First-principles data

Within r²SCAN, an O atom (bonded to 2 In and 1 Zn; 3.00 Å from the defect) at interstitial H (charge -1; as H on metal; nearest metals In at 1.7 Å, Zn at 3.0 Å, Ga at 3.2 Å, Zn at 3.4 Å and Zn at 3.5 Å) in amorphous InGaZnO4 quenched at 270 K/ps (remark: not checked against measurements; a learned potential made the glass; usually not the lowest form at this charge; without the cell's charged background, about 0.2 eV higher per unit of positive charge; with the core hole its sign may differ) is found to have an initial-state O 1s binding-energy shift (relative to its element's mean in the defect-free film) of 0.10 eV and an initial-state O 1s binding-energy shift (relative to the same atom without the defect) of -0.16 eV. A surface O atom (bonded to Si, and to Mg of the adsorbate; 0.8 Å below the adsorbate-free surface's top heavy atom) beside reacted MgCp2 (split into C5H5Mg (on O) and C5H5 (on Si)) on dried a-SiO2 with strained, exposed Si atoms and 1.4 free OH groups per nm² (θ = 0.69 nm⁻²) was studied in PBEsol ΔSCF on r²SCAN+rVV10 geometries (remark: its lab check passed, but had no case like this; one small patch, and a learned potential made the glass; the surface is metastable, as it has a lower form; other products may be lower), where its core-level O 1s binding energy (from the vacuum level of the adsorbate-free surface, calibrated to one measured line) equals 536.29 eV and its core-level O 1s binding-energy shift (relative to the substrate's own line) equals -1.89 eV.